ScIrGa (space group Pnma)
functional: r²SCAN
elastic constant (C11): 182 GPa
elastic constant (C12): 110 GPa
elastic constant (C13): 100 GPa
elastic constant (C22): 216 GPa
elastic constant (C23): 153 GPa
elastic constant (C33): 220 GPa

Ga2GeTe4 (space group I-4)
functional: r2SCAN+rVV10
remark: elastically unstable
elastic constant (C11): 41.7 GPa
elastic constant (C12): 18.4 GPa
elastic constant (C13): 25.8 GPa
elastic constant (C33): 28.2 GPa
elastic constant (C44): 0.0 GPa
elastic constant (C66): -15.8 GPa

Tl₃BrF₂ (space group P2₁/m)
functional: r2SCAN+rVV10
elastic constant (C44): 2.8 GPa
elastic constant (C55): 7.2 GPa
elastic constant (C66): 4.0 GPa
elastic constant (C15): 0.5 GPa
elastic constant (C25): -0.1 GPa
elastic constant (C35): 1.2 GPa

La2Pd2Pt (space group Immm)
functional: r²SCAN
elastic constant (C44): 9.9 GPa
elastic constant (C55): 27.5 GPa
elastic constant (C66): 35.4 GPa

tetrabromostannane (space group P2₁/c)
functional: r2SCAN+rVV10
elastic constant (C11): 14.8 GPa
elastic constant (C12): 5.1 GPa
elastic constant (C13): 4.9 GPa
elastic constant (C22): 15.1 GPa
elastic constant (C23): 4.9 GPa
elastic constant (C33): 15.2 GPa

Sr₆Ag₂Ga (space group Fmmm)
functional: r²SCAN
elastic constant (C11): 40.3 GPa
elastic constant (C12): 10.8 GPa
elastic constant (C13): 16.0 GPa
elastic constant (C22): 34.5 GPa
elastic constant (C23): 10.8 GPa
elastic constant (C33): 40.2 GPa

V₃Mo₈ (space group C2/m)
functional: r²SCAN
elastic constant (C46): -0.6 GPa

La₅Mg₂₄ (space group I4̄3m)
functional: r²SCAN
elastic constant (C11): 63.2 GPa
elastic constant (C12): 20.8 GPa
elastic constant (C44): 12.5 GPa

YZnGa3 (space group C2)
functional: r²SCAN
remark: elastically unstable
elastic constant (C11): 129 GPa
elastic constant (C12): 45.0 GPa
elastic constant (C13): 62.3 GPa
elastic constant (C22): 130 GPa
elastic constant (C23): 64.4 GPa
elastic constant (C33): 139 GPa

Lu2Ti4O11 (space group C2/c)
functional: r²SCAN
elastic constant (C44): 72.3 GPa
elastic constant (C55): 65.6 GPa
elastic constant (C66): 84.0 GPa
elastic constant (C15): -2.9 GPa
elastic constant (C25): -2.8 GPa
elastic constant (C35): -1.1 GPa

Ti₆VGa (space group Amm2)
functional: r²SCAN
elastic constant (C44): 56.1 GPa
elastic constant (C55): 14.3 GPa
elastic constant (C66): 67.0 GPa

Sr₂Fe₂O₅ (space group Pbam)
functional: r2SCAN+U
elastic constant (C44): 75.2 GPa
elastic constant (C55): 79.1 GPa
elastic constant (C66): 71.9 GPa

IrGe₂ (space group C2/m)
functional: r²SCAN
elastic constant (C46): 17.6 GPa

Sr₅P₄ (space group Cmce)
functional: r2SCAN+rVV10
elastic constant (C44): 23.4 GPa
elastic constant (C55): 34.6 GPa
elastic constant (C66): 17.8 GPa

AgAsSeS (space group Pm)
functional: r²SCAN
elastic constant (C11): 48.2 GPa
elastic constant (C12): 33.1 GPa
elastic constant (C13): 32.6 GPa
elastic constant (C22): 82.6 GPa
elastic constant (C23): 34.6 GPa
elastic constant (C33): 61.5 GPa

LaYC₄ (space group C2/m)
functional: r²SCAN
elastic constant (C11): 253 GPa
elastic constant (C12): 42.2 GPa
elastic constant (C13): 115 GPa
elastic constant (C22): 155 GPa
elastic constant (C23): 66.5 GPa
elastic constant (C33): 137 GPa

Cd3O2S (space group Cc)
functional: r²SCAN
elastic constant (C11): 119 GPa
elastic constant (C12): 78.3 GPa
elastic constant (C13): 67.1 GPa
elastic constant (C22): 119 GPa
elastic constant (C23): 72.0 GPa
elastic constant (C33): 118 GPa

HfRhGe (space group Pnma)
functional: r²SCAN
elastic constant (C44): 90.0 GPa
elastic constant (C55): 95.8 GPa
elastic constant (C66): 105 GPa

YPSe₂S₂ (space group P1̄)
functional: r2SCAN+rVV10
elastic constant (C45): -1.2 GPa
elastic constant (C46): -2.6 GPa
elastic constant (C56): 4.3 GPa

Sr₃Cu₄Ga₂ (space group C2/m)
functional: r²SCAN
elastic constant (C46): 8.3 GPa

ordered Y₃PtTe₁.₅Se₀.₅ (space group C2/m)
functional: r2SCAN+rVV10
elastic constant (C44): 38.3 GPa
elastic constant (C55): 38.7 GPa
elastic constant (C66): 33.7 GPa
elastic constant (C15): -14.5 GPa
elastic constant (C25): 13.8 GPa
elastic constant (C35): -1.3 GPa

VSbF₁₀ (space group P1̄)
functional: r2SCAN+rVV10
elastic constant (C44): 3.7 GPa
elastic constant (C55): 5.7 GPa
elastic constant (C66): 5.7 GPa
elastic constant (C14): 1.1 GPa
elastic constant (C15): -0.3 GPa
elastic constant (C16): -0.2 GPa

Ru₂FeSi (space group P4/mmm)
functional: r²SCAN
elastic constant (C11): 454 GPa
elastic constant (C12): 168 GPa
elastic constant (C13): 177 GPa
elastic constant (C33): 435 GPa
elastic constant (C44): 155 GPa
elastic constant (C66): 133 GPa

C₈H₁₅AlN₄O₈P₂ (space group P1̄)
functional: r2SCAN+rVV10
elastic constant (C24): 4.1 GPa
elastic constant (C25): 7.9 GPa
elastic constant (C26): -11.1 GPa
elastic constant (C34): 1.3 GPa
elastic constant (C35): 5.2 GPa
elastic constant (C36): 1.0 GPa

Zr8Cu (space group I4/mmm)
functional: r²SCAN
elastic constant (C11): 135 GPa
elastic constant (C12): 62.4 GPa
elastic constant (C13): 81.0 GPa
elastic constant (C33): 102 GPa
elastic constant (C44): 44.0 GPa
elastic constant (C66): 4.0 GPa

barium hexafluoridoplatinate(IV) (space group R3̄m)
functional: r²SCAN
elastic constant (C11): 89.2 GPa
elastic constant (C12): 40.8 GPa
elastic constant (C13): 34.5 GPa
elastic constant (C33): 122 GPa
elastic constant (C44): 20.6 GPa
elastic constant (C14): -2.9 GPa

La₂Au₇Al₃ (space group P2/m)
functional: r²SCAN
elastic constant (C46): -2.5 GPa

zirconium(IV) fluoride (space group P1̄)
functional: r²SCAN
elastic constant (C24): -10.8 GPa
elastic constant (C25): -7.7 GPa
elastic constant (C26): -12.2 GPa
elastic constant (C34): -1.5 GPa
elastic constant (C35): -17.0 GPa
elastic constant (C36): -29.7 GPa

ScSnTaO₆ (space group P4₂nm)
functional: r²SCAN
elastic constant (C11): 269 GPa
elastic constant (C12): 183 GPa
elastic constant (C13): 146 GPa
elastic constant (C33): 442 GPa
elastic constant (C44): 99.7 GPa
elastic constant (C66): 207 GPa

Rb₂LiNbS₄ (space group P1̄)
functional: r2SCAN+rVV10
elastic constant (C44): 15.2 GPa
elastic constant (C55): 6.3 GPa
elastic constant (C66): 5.9 GPa
elastic constant (C14): -0.8 GPa
elastic constant (C15): -1.4 GPa
elastic constant (C16): -2.3 GPa

SrHfTe3 (space group C2/m)
functional: r2SCAN+rVV10
elastic constant (C46): 5.2 GPa

TiNb₃In₂C₂ (space group P3m1)
functional: r²SCAN
elastic constant (C11): 297 GPa
elastic constant (C12): 96.6 GPa
elastic constant (C13): 98.5 GPa
elastic constant (C33): 284 GPa
elastic constant (C44): 107 GPa
elastic constant (C14): 3.0 GPa